Simulation summary

* B1 HfC: AM05 (remark: without LO-TO splitting) highest zone-center phonon 454 cm-1
* AgLi<sub>7</sub>O<sub>4</sub> (space group R-3m, No. 166): MACE-MPA-0 (machine-learned potential) (remark: without LO-TO splitting) highest zone-center phonon 796 cm-1
* Ca<sub>2</sub>PI (space group R-3m, No. 166): PBE (remark: without LO-TO splitting) highest zone-center phonon 244 cm-1
* VSSe, ultrathin sheet, biaxial strain ε<sub>∥</sub> = -0.5%: PBE (remark: without LO-TO splitting) highest zone-center phonon 408 cm-1
* rock-salt ZrN (space group Fm-3m), -2.4% uniaxial strain along [110]: r2SCAN (remark: without LO-TO splitting) highest zone-center phonon 508 cm-1
* WMoTe<sub>4</sub>, ultrathin sheet, biaxial strain ε<sub>∥</sub> = +2%: Stillinger-Weber (force field) (remark: without LO-TO splitting) highest zone-center phonon 316 cm-1
* CuPt-ordered InGaSb2 (space group R3m): PBEsol (remark: without LO-TO splitting) highest zone-center phonon 207 cm-1
* Cs<sub>2</sub>PtH<sub>6</sub> (space group Fm-3m, No. 225): PBEsol (remark: without LO-TO splitting) highest zone-center phonon 2102 cm-1
* Pb<sub>2</sub>TiSnO<sub>6</sub> (space group Pmm2, No. 25): SevenNet-l3i5 (machine-learned potential) (remark: without LO-TO splitting) highest zone-center phonon 669 cm-1
* ZrGe<sub>2</sub>SiTe<sub>8</sub> (space group C2/m, No. 12): SevenNet-0 (machine-learned potential) (remark: doubtful: it relaxed to a cell whose proportions differ from the given one's by over 8%; without LO-TO splitting) highest zone-center phonon 174 cm-1
* C (space group Fd-3m): LCBOP (force field) (remark: without LO-TO splitting) highest zone-center phonon 1080 cm-1 [measured: highest zone-centre phonon = 1332 cm⁻¹ (diamond, single crystal, T2g, Raman)]
* NbCo2Ni (space group P4/mmm): PBE (remark: without LO-TO splitting) highest zone-center phonon 246 cm-1